DFT results

Hf4C2SbTe [No. 187] was studied in MS2, where its theoretical band gap equals 0.00 eV.